Simulation summary

| Formula | Symmetry | Method | Result |
|---|---|---|---|
| orthorhombic LiGaSe2 | Pmc2_1 | r2SCAN+rVV10 | bulk elastic modulus 42 GPa |
| tetragonal HfTiHSe | P4/nmm | r2SCAN+rVV10 | cell volume per atom 15.4 Å3/atom |